When a calcium atom occupying a tantalum lattice site in tantalum nitride Ta<sub>4</sub>N<sub>5</sub> (I4/m) (rich limits from the elemental reference phases or the onset of spontaneous vacancy formation, neglecting secondary compound phases) is calculated with RPBE on r²SCAN geometries (remark: not checked against measurements), the defect formation energy of dissolved Ca, Ta-rich chemical potentials, bulk Ca reference is 0.71 eV and the defect formation energy of dissolved Ca, N-rich chemical potentials, bulk Ca reference is -1.06 eV.
When a vanadium atom occupying a hafnium lattice site in HfB<sub>2</sub> (hafnium diboride) (P6/mmm) is calculated with RPBE on r²SCAN geometries (remark: not checked against measurements; may not be converged with the cell's size), the defect formation energy of dissolved V, chemical potentials fixed by bulk V and bulk Hf is 1.56 eV.
We ran DFT (r2SCAN) on a zinc interstitial in IrSi (iridium monosilicide) (Pnma) (remark: not checked against measurements) and found that its heat of solution of Zn from bulk zinc is 2.09 eV.
We ran DD-PBE0 on r²SCAN geometries on an extra Y atom in organosilicate glass (SiCOH) with one methyl group to each Si (charge +2, Fermi level at mid-gap, mean over cells' lowest sites) (remark: not checked against measurements; the glass is a bond-switching model) and found that its solution energy with a gas-phase Y atom as reference is -3.66 eV.
We ran PBEsol on r²SCAN geometries on a hafnium atom occupying a silicon lattice site in NiSi (nickel monosilicide) (Pnma) (rich limits from the elemental reference phases or the onset of spontaneous vacancy formation, neglecting secondary compound phases) (remark: not checked against measurements) and found that its defect formation energy of dissolved Hf, Ni-rich chemical potentials, bulk Hf reference is -0.23 eV and its defect formation energy of dissolved Hf, Si-rich chemical potentials, bulk Hf reference is 0.96 eV.
When one H2 molecule in a-LaAlO<sub>3</sub> (deepest energy well in a single cell, centered 2.4 Å from the closest atom of the undisturbed matrix, with a closest contact of 2.29 Å between H and O) is calculated with PBE0-D3(BJ) on r²SCAN+rVV10 geometries (remark: not checked against measurements; a learned potential made the glass), the insertion energy (from the gas phase, negative when bound) is 0.05 eV.
We ran DFT (r2SCAN) on the bound Br–vacancy pair, with the vacancy on the Al site, in titanium aluminum nitride TiAlN<sub>2</sub> (I4<sub>1</sub>/amd) (6 N + 3 Ti + 1 Al around Br, one Ti displaced from its own site to a site of Al, vacancy formation included, Br reference HBr with H<sub>2</sub> evolved, removed Al reference pure Al) (remark: not checked against measurements) and found that its solution energy E<sub>sol</sub> excluding zero-point energy is 9.37 eV and its ZPE-corrected solution energy is 9.39 eV.
When a gallium atom occupying a titanium lattice site in TiB<sub>2</sub> (titanium diboride) (P6/mmm) is calculated with optB86b-vdW on r²SCAN geometries (remark: not checked against measurements; may not be converged with the cell's size), the defect formation energy of dissolved Ga, chemical potentials fixed by bulk Ga and bulk Ti is 5.51 eV.
We ran RPBE on r²SCAN geometries on titanium on a lattice site in Au (gold) (Fm-3m) (remark: not checked against measurements; a moment differs between the k-meshes) and found that its heat of solution of Ti from bulk titanium is -0.93 eV.
When a rhodium atom occupying a carbon lattice site in V<sub>2</sub>AlC (vanadium aluminum carbide) (P6<sub>3</sub>/mmc) is calculated with optB86b-vdW on r²SCAN geometries (remark: not checked against measurements), the dissolution energy of Rh with bulk Rh and diamond as reference states is 5.14 eV.
We ran RPBE on r²SCAN geometries on an indium atom occupying a molybdenum lattice site in Mo<sub>2</sub>C (dimolybdenum carbide) (Pbcn) (remark: not checked against measurements) and found that its defect formation energy of dissolved In, chemical potentials fixed by bulk In and bulk Mo is 2.86 eV.
We ran DFT (r2SCAN) on a cadmium atom occupying an aluminum lattice site in TiAl<sub>3</sub> (titanium trialuminide) (I4/mmm) (lowest-energy inequivalent site) (remark: not checked against measurements) and found that its defect formation energy of dissolved Cd, chemical potentials fixed by bulk Cd and bulk Al is 1.19 eV.
When one triplet O2 molecule in a-Y<sub>2</sub>O<sub>3</sub> (most stable location in one simulation box, center-to-nearest-atom distance in undisturbed glass: 1.37 Å, shortest O···O contact: 2.54 Å) is calculated with r²SCAN+rVV10 (remark: not checked against measurements; a learned potential made the glass; bonds of the glass change; the search can miss sites where the gas takes an electron or reacts; counted from a lower form of the glass; the gas is partly an ion, which semilocal DFT favours; some of the gas's spin passes to the glass), the insertion energy (from the gas phase, negative when bound) is 0.08 eV and the zero-point vibrational energy (ZPVE) correction to the solution energy is 0.04 eV.
When a molybdenum interstitial in Ni<sub>3</sub>Si (trinickel silicide) (Pm-3m) is calculated with optB86b-vdW on r²SCAN geometries (remark: not checked against measurements; it pushes an atom of Ni off its site), the heat of solution of Mo from bulk molybdenum is 4.49 eV.
We ran RPBE on rescaled r²SCAN geometries on He trapped at a vacancy of Ru in Ru2Al3 (I4/mmm) (He next to 9 Al and 5 Ru, including the vacancy's formation, He taken from He gas, removed Ru referred to the pure element) (remark: not checked against measurements) and found that its solution energy E<sub>sol</sub> excluding zero-point energy is 3.91 eV and its E<sub>sol</sub> incl. r2SCAN ZPE is 4.00 eV.
When a lanthanum atom occupying a rhodium lattice site in RhAl (rhodium aluminide) (Pm-3m) (rich limits from the elemental reference phases or the onset of spontaneous vacancy formation, neglecting secondary compound phases) is calculated with optB86b-vdW on r²SCAN geometries (remark: not checked against measurements; may not be converged with the cell's size), the defect formation energy of dissolved La, Rh-rich chemical potentials, bulk La reference is 5.73 eV and the defect formation energy of dissolved La, Al-rich chemical potentials, bulk La reference is 4.00 eV.
When a cadmium interstitial in TaC (tantalum carbide) (Fm-3m) is calculated with optB86b-vdW on r²SCAN geometries (remark: not checked against measurements; it pushes an atom of C off its site), the heat of solution of Cd from bulk cadmium is 11.75 eV.
We ran PBEsol on r²SCAN geometries on Bi on Ti's site in TiSi2 (Fddd) (remark: not checked against measurements) and found that its defect formation energy of dissolved Bi, chemical potentials fixed by bulk Bi and bulk Ti is 5.93 eV.
When a cadmium atom occupying a silicon lattice site in TaSi<sub>2</sub> (tantalum disilicide) (P6<sub>2</sub>22) (rich limits from the elemental reference phases or the onset of spontaneous vacancy formation, neglecting secondary compound phases) is calculated with DFT (r2SCAN) (remark: not checked against measurements), the defect formation energy of dissolved Cd, Ta-rich chemical potentials, bulk Cd reference is 1.45 eV and the defect formation energy of dissolved Cd, Si-rich chemical potentials, bulk Cd reference is 2.14 eV.
We ran PBEsol on r²SCAN geometries on Ni interstitial in a-TiSi<sub>2</sub>O<sub>6</sub> (charge state 0, averaged over the lowest-energy site in each cell) (remark: not checked against measurements; a learned potential made the glass; an electronic state is unsure) and found that its heat of solution relative to bulk Ni is 1.46 eV and its solution energy with a gas-phase Ni atom as reference is -4.00 eV.
When Sb interstitial in a-La<sub>2</sub>O<sub>3</sub> (in charge state +2, E<sub>F</sub> = (E<sub>VBM</sub> + E<sub>CBM</sub>)/2, averaged over the most favourable site per cell) is calculated with r²SCAN+rVV10 on r²SCAN geometries (remark: not checked against measurements; a learned potential made the glass; the glass settled further in some cells), the heat of solution relative to bulk Sb is -0.11 eV and the solution energy with a gas-phase Sb atom as reference is -2.90 eV.
We ran optB86b-vdW on r²SCAN geometries on a potassium atom occupying a molybdenum lattice site in MoC (molybdenum monocarbide) (P-6m2) (remark: not checked against measurements) and found that its defect formation energy of dissolved K, chemical potentials fixed by bulk K and bulk Mo is 9.79 eV.
When an yttrium atom occupying a titanium lattice site in Ti<sub>5</sub>Si<sub>3</sub> (pentatitanium trisilicide) (P6<sub>3</sub>/mcm) (most stable of the symmetry-inequivalent sites, chemical-potential limits from the pure elements or the onset of spontaneous vacancies, other compounds neglected) is calculated with optB86b-vdW on r²SCAN geometries (remark: not checked against measurements), the defect formation energy of dissolved Y, Ti-rich chemical potentials, bulk Y reference is 0.74 eV and the defect formation energy of dissolved Y, Si-rich chemical potentials, bulk Y reference is -0.50 eV.
When a bromine interstitial in WN (tungsten mononitride) (Pm-3m) (most stable site, Br takes a site of N and pushes that atom out, Br next to 3 W and 7 N, host N/W displaced off the lattice sites, Br taken from HBr with release of H2) is calculated with PBEsol on rescaled r²SCAN geometries (remark: not checked against measurements; the lowest interstitial has a host atom off its site, which may take a high barrier to reach; in the undisturbed crystal it would dissolve less, bind to vacancies much more strongly and perhaps move faster; the small cell strains the interstitial, raising its energy), the solution energy E<sub>sol</sub> excluding zero-point energy is 5.39 eV and the E<sub>sol</sub> incl. r2SCAN ZPE is 5.40 eV.